Computed values

With HSE, we obtain for rhombohedral Cs3PbU3Se8 (R-3m) a theoretical Eg of 0.76 eV.

With HSE, we obtain for Mn2FeF6 (P42/mnm) a theoretical Eg of 3.50 eV.

Calculations on Rb2CuHgF6 (I4/mmm) with HSE yield a theoretical Eg of 3.61 eV.

Calculations on triclinic Li4NiSi2O7 (P1) with HSE yield a theoretical Eg of 4.71 eV.

With HSE, we obtain for monoclinic Ba2Ti3S8 (C2/m) a theoretical Eg of 1.58 eV.

With r²SCAN, we obtain for Mg4ZnSn (R-3m) a theoretical Eg of 0.00 eV.

With r²SCAN, we obtain for tetragonal WFe3Ni12 (P4/mmm) a theoretical Eg of 0.00 eV.

With HSE, we obtain for LiCa2CuN2 (P42/mnm) a theoretical Eg of 2.12 eV.

Calculations on MnS2O6F2 (P-3) with HSE yield a theoretical Eg of 6.39 eV.

With HSE, we obtain for rhombohedral NaCeIn4S8 (R3m) a theoretical Eg of 0.72 eV.

With r2SCAN+rVV10, we obtain for C6H6N4Ni (Pbcn) a theoretical Eg of 2.15 eV.

With GW (G₀W₀@r2SCAN), we obtain for tetragonal Tb2Ti2O5S2 (I4/mmm) (remark: 4f levels left out) a theoretical Eg of 2.51 eV.

Calculations on orthorhombic K2NaNpO5 (Immm) with HSE yield a theoretical Eg of 3.06 eV.

With HSE, we obtain for triclinic C22H20N2O3 (P1) a theoretical Eg of 3.16 eV.

Calculations on MnCr2S4 (C2/m) with HSE yield a theoretical Eg of 1.87 eV.

Calculations on orthorhombic V2B (Fddd) with r²SCAN yield a theoretical Eg of 0.00 eV.